Computed values

- GeSiS<sub>2</sub>Se<sub>2</sub> in P1, P1-ordered, unlike-pair fraction 67%: DFT (PBE) (remark: doubtful: it includes the strain energy of another functional's geometry) total energy minus that of the C2 configuration in which 67% of pairs are unlike -0.525 meV atom⁻¹
- SeS2 in C2, C2 order with 33% unlike pairs: r2SCAN+rVV10+SOC (remark: doubtful: it includes the strain energy of another functional's geometry) total energy minus that of the C2 configuration in which 67% of pairs are unlike -10.47 meV atom⁻¹
- SnGe<sub>2</sub>O<sub>6</sub> in C2, C2-ordered, unlike-pair fraction 33%: MACE-MPA-0 (machine-learned potential) total energy minus that of the C2 configuration in which 67% of pairs are unlike 10.66 meV atom⁻¹
- Al<sub>2</sub>CdSe<sub>2</sub>Te<sub>2</sub> in P1: MS2 (remark: doubtful: it includes the strain energy of another functional's geometry) total energy minus that of the C2 configuration in which 67% of pairs are unlike 42.37 meV atom⁻¹